Calculated properties

Calculations on L12 PtCu$_{3}$ with r²SCAN yield an intraband plasma frequency Ω$_{p}$ of 6.8 eV, a Fermi velocity v$_{F}$ (rms) of 0.74 ×10⁶ m/s, an electronic density of states N(E$_{F}$) for both spin directions of 0.41 per eV per atom, an electron–phonon coupling constant λ of 0.13, a transport EPC parameter of 0.14 and an energy below which phonons contribute 50% of the transport coupling constant λ$_{tr}$ of 16 meV.
With r²SCAN+rVV10, we obtain for WMoS$_{4}$ in P-6m2, hexagonal (at 300 K) a median speed of heat-carrying phonons along the lowest-κ direction of 1.5 km/s and a median lifetime of heat-carrying phonons along the direction of lowest thermal conductivity of 72 ps.
Calculations on wurtzite copper monoiodide in P6$_{3}$mc, hexagonal with r²SCAN+rVV10 yield a vib. free energy (50 K) of 18 meV per atom, a vib. free energy (100 K) of 10 meV per atom, a vib. free energy (200 K) of -19 meV per atom, a vib. free energy (298 K) of -61 meV per atom, a vib. free energy (600 K) of -232 meV per atom and a vib. free energy (1000 K) of -519 meV per atom.
With r²SCAN + SOC, we obtain for electrons in cubic trisodium antimonide (remark: The undoped crystal's own electrons and holes change the coefficient by 10 μV/K or more up to 10¹⁸ per cm³ at 900 K, and the second set's often at heavier doping and lower temperature too. Those values hang on the gap, and on giving electrons and holes the same relaxation time. r2SCAN usually makes a gap too narrow. HSE06 gives these bands a gap of 0.96 eV) a S at carrier concentration 1e+18 cm⁻³ and T = 600 K of -526 μV K⁻¹, a S at carrier concentration 1e+19 cm⁻³ and T = 600 K of -330 μV K⁻¹, a S at carrier concentration 1e+20 cm⁻³ and T = 600 K of -152 μV K⁻¹ and a S at carrier concentration 1e+21 cm⁻³ and T = 600 K of -48 μV K⁻¹.